Compound  Space group  Theory  Remark  Formation energy [eV/atom]  measured
SrAuO2  C2/m  PBEsol+D3  -  -1.7  -
Sc<sub>2</sub>GeS  I-42d, no. 122  BEEF-vdW  -  -0.9  -
Cu2MnGeS2Te2  Fmm2  SevenNet-l3i5 (machine-learned potential)  -  -0.2  -
BaFe2PAs  I4mm  MS-PBEl  -  -0.6  -
BaSrO<sub>2</sub>  P4/mmm, no. 123  DFT-HSE06  -  -2.6  -
Ag<sub>2</sub>NiSn  P4/mmm, no. 123  MS-B86bl  -  0.0  -
Cu<sub>2</sub>ZnSiSSe<sub>3</sub>  Cm, no. 8  PET-OMat-S+D3(BJ) (machine-learned potential)  -  -0.4  -
gallium(III) antimonide (GaSb)  Fm-3m, no. 225  DFT-HSE06  doubtful: it includes the strain energy of another functional's geometry  0.1  GaSb (F-43m): formation enthalpy = -41.8 kJ/mol, or -0.217 eV/atom (298 K)